Computed values

LAK on r²SCAN geometries predicts that an O atom (bonded to 3 In and 1 Zn at 2.01 to 2.36 Å) in amorphous indium gallium zinc oxide with an atomic ratio of In:Ga:Zn = 5:1:3 (defect-free, quenched sample 6) (remark: such values missed their lab check; a learned potential made the glass) has a nuclear quadrupole coupling constant C_Q of ¹⁷O of -2.74 MHz.